Computed values

Within r²SCAN, an O atom (bonded to 3 Ga; 2.76 Å from the defect) at interstitial H (charge +1; as a hydroxyl; nearest metals Zn at 2.4 Å, Ga at 2.4 Å, Zn at 2.4 Å, Ga at 2.6 Å and Zn at 3.0 Å) in amorphous GaZnO_x (Ga/Zn = 1/1) (remark: not checked against measurements; a learned potential made the glass; without the cell's charged background, about 0.2 eV higher per unit of positive charge; with the core hole its sign may differ) is found to have an initial-state contribution to the O 1s binding energy shift from the average over O atoms in the defect-free film of 0.79 eV and an initial-state O 1s core-level shift (CLS) from the same atom's binding energy in the pristine structure of 0.13 eV.